tetragonal CoMgO₂ (P4/mmm, no. 123) was studied in r²SCAN+U+rVV10, where its bulk modulus B equals 184 GPa.

Within DFT (r2SCAN), Ni5GeP (P4/mmm) is found to have a magnetic moment of 0.00 Bohr magnetons per atom.

The point defect Coᵢ in tetragonal K₂Cs₂TeO₅ (P4₂/mnm, no. 136) was studied in DFT (r2SCAN), where its volume occupied by a single inserted Co atom equals 44.2 Å³ and its ΔM_tot of the cell on adding one Co atom equals 3 μ_B.

Within r²SCAN, of the electrons alone, at long wavelengths, orthorhombic bismuth orthotantalate (Pnna, no. 52) is found to have a refractive index (RI) of 2.313 and an optical birefringence of 0.063.

orthorhombic HfScB₄ (Pmmm, no. 47) was studied in DFT (r2SCAN), where its magnetic moment equals 0.00 Bohr magnetons per atom.

CsLaCdTe3 (Cmcm) was studied in HSE06+D3, where its E_f equals -1.32 eV per atom.

monoclinic Mn₁₆O₃₁Se (Cm, no. 8) was studied in hybrid DFT (HSE06), where its theoretical VBM–CBM gap equals 0.96 eV.

Interstitial H in Ta4GaC2 (Cmcm) was studied in DFT (r2SCAN), where its E_bind (single H interstitial) equals -0.10 eV, its volume occupied by a single inserted H atom equals 2.0 Å³ and its ΔM_tot of the cell on adding one H atom equals 0.00 μ_B.

Within hybrid DFT (HSE06), orthorhombic ZnMg₂SeS₂ (Cmc2₁, no. 36) is found to have a theoretical smallest direct band-gap energy E_g,dir of 3.86 eV and a theoretical band gap with SOC of 3.79 eV.

orthorhombic Ga₆Cu₆Sr (Immm, no. 71) was studied in DFT (r2SCAN), where its cell volume per atom equals 14.8 Å³ per atom.

The (20-21) surface of hexagonal WTiSi (P-62m, no. 189) was studied in DFT (r2SCAN), where its specific surface energy equals 2.47 J/m².

Within DD-r²SCANH with spin-orbit coupling, orthorhombic La₃SbO₇ (Cmcm, no. 63) is found to have an offset of the lowest direct gap above the band gap computed with DD-r²SCANH of 0.33 eV.

layered perovskite TiLaNaO₄ was studied in hybrid DFT (HSE06), where its theoretical smallest direct band-gap energy E_g,dir equals 4.37 eV, its theoretical band gap with SOC equals 4.25 eV, its density equals 4.94 g cm⁻³ and its E_hull (compound itself excluded from the hull) equals 16 meV per atom.

Within DFT (r2SCAN), the (221) surface of orthorhombic Al₃Ni₅ (Cmmm, no. 65) (spin polarisation off) is found to have a workfunction of 4.89 eV.

Within r²SCAN+rVV10, orthorhombic Hf₄BN₂ (Cmcm, no. 63) is found to have a bulk modulus B of 223 GPa.

Within DFT (PBEsol), the (105) surface of ThSi2 (I41/amd) is found to have a workfunction of 3.70 eV.